Calculated properties

When B₁₂CGe₂ [No. 8] is calculated with DFT (PBE) (remark: doubtful: it includes the strain energy of another functional's geometry), the energy of mixing from B4C and B4Ge in the Cm structure is -6.640 meV/atom.